Calculated properties

We ran DFT-PBEsol on ordered Sn$_{0.5}$Ge$_{0.5}$ [P6$_3$mc, No. 186] and found that its volume is 28.4 Å^3/atom.
When a sheet of GaAsSe2Te is calculated with DFT-r2SCAN (remark: doubtful), the E$_{vac}$ − E$_{CBM}$ is 5.18 eV.
When La2TiNiS6 [Fm-3m] is calculated with DFT-PBE (remark: doubtful: it includes the strain energy of another functional's geometry), the ΔE$_f$ is -1.35 eV/atom.
When an atomically thin sheet of MoReS$_4$ (+3% biaxial strain in its plane) is calculated with DFT-PBEsol, the work function is 4.42 eV.
When Fe$_2$Pt$_3$Ni$_3$ [P4mm, No. 99] is calculated with PW91, the density of states within about 0.2 eV of the Fermi energy is 0.885 states/eV per atom, the electron spin polarization in an energy window around E$_F$ is -53.96 % and the largest local magnetic moment (spin contribution) is 3.017 Bohr magnetons.
We ran CHGNet 0.3.0 (machine-learned potential) on Mg3SSeTe [P3m1] (-1% uniaxial strain along [11-20]) and found that its energy difference ΔE with respect to the unstrained lattice is 0.197 meV atom⁻¹ and its σ$_{uniaxial}$ (tensile > 0) is -0.215 GPa.
We ran DFT-PBE on L12 MnPt3 [Pm-3m] (at 6 GPa) (remark: without LO-TO splitting) and found that its highest optical phonon frequency at Γ is 211 cm⁻¹.
When Pb3SnSe4 [P4/mmm] (+1.6% uniaxial strain along [110]) is calculated with PET-OMat-S (machine-learned potential), the volume is 29.9 Å^3/atom.
We ran PBE+rVV10L on VPtS$_4$ [P2/m, No. 10] and found that its net magnetic moment μ is 0.18 μ_B/atom.
When magnesium metasilicate [R3c, No. 161] is calculated with GW (G₀W₀@PBE), the calculated band-gap energy is 7.73 eV. As measured, MgSiO3 (enstatite, Pbca) has a band gap of 8.8 eV (300 K, normal-incidence specular reflectance).
When NiCu$_7$In$_4$ [P$\bar{3}$m1, No. 164] (at 12 GPa) is calculated with DFT-r2SCAN, the density of states within about 0.4 eV of the Fermi energy is 0.236 states/eV per atom.
We ran DFT-PBEsol on NbMoCo$_{10}$ [R$\bar{3}$, No. 148] and found that its ΔE$_f$ is 0.04 eV/atom.